Computed values

| crystal | space group | system | theory | remark | result | experiment |
|---|---|---|---|---|---|---|
| Ga2Ag2Sr | I4/mmm | - | PET-MAD-S 1.6 (machine-learned potential) | doubtful: it relaxed to a cell whose proportions differ from the given one's by over 8%; without LO-TO splitting | maximum zone-center phonon frequency (no LO-TO splitting) 198 cm⁻¹ | - |
| In3PS3 | Cm | - | r2SCAN meta-GGA | - | density 4.150 g/cm^3; average nearest-neighbor distance 2.462 Å; unit-cell parameter a 13.52 Å; lattice constant b 4.034 Å; unit cell dimension c 7.035 Å; interaxial angle β in the conventional cell 100.3 ° | In3PS3 (cubic): density = 4.99 g/cm³ |
| Ta3N2S | P63/mmc | - | GGA-PBEsol | - | bulk modulus B 268 GPa | - |
| CuZrTi | I4mm | - | r2SCAN meta-GGA | - | enthalpy of formation -0.12 eV per atom | - |
| LaNiSi | I41md | - | r2SCAN meta-GGA | - | lowest q = 0 optical phonon frequency ν_opt (minus sign if imaginary) 65.68 cm⁻¹ | - |
| V4ZnAlC2 | P-6m2 | on the lattice of V4AuAlC2 | MS2 | - | calculated electronic band gap 0.00 eV | - |
| Zr2TiVN4 | P3m1 | on the lattice of Zr2TiNbN4 | vdW-DF3-opt2 | - | density of electronic states g(E) within roughly 0.2 eV on either side of the Fermi level 0.571 states/eV per atom | - |
| MgCa2AsSb | Cmc2_1 | - | r2SCAN meta-GGA | - | total (electronic + ionic) dielectric constant 14.9 | - |
| BaTiO3 | Amm2 | +1.5% shear strain between [010] and [001] | LDA+U | - | calculated electronic band gap 2.58 eV | unstrained BaTiO3 (P4mm): band gap = 3.4 eV |
| Zn7MgO8 | P3m1 | - | GGA-PBEsol | - | enthalpy of formation -1.62 eV per atom | - |
| InGa2BAs4 | Pmm2 | - | MACE-MPA-0 (machine-learned potential) | - | lowest q = 0 optical phonon frequency ν_opt (minus sign if imaginary) 51.21 cm⁻¹ | - |
| bismuth oxytelluride (Bi2O2Te) | I4/mmm | +1% uniaxial strain along [001] | PET-MAD-S 1.6 (machine-learned potential) | without LO-TO splitting | maximum zone-center phonon frequency (no LO-TO splitting) 395 cm⁻¹ | - |